Calculated properties

| Formula | Symmetry | System | Functional | Substitutional energy [eV] |
|---|---|---|---|---|
| CdZnSSe | P3m1 | N at the S position, at a (0001) biaxial strain of -1% (ordered structure's axes), site fraction 1/9 | MACE-MPA-0 (machine-learned potential) | 2.62 |